rhombohedral MgSn2P2 in R-3m / r2SCAN / V/N: 22.4 Å³/atom
orthorhombic Zr2PdSi2 in Immm, under 4.5 GPa / r²SCAN+rVV10 / calculated electronic band gap: 0.00 eV
cubic Hf2Co6B in Fm-3m / TPSS / magnetization M: 0.31 μB per atom
triclinic C6H8B2O4 in P-1 / rVV10 / calculated E_g (direct): 3.268 eV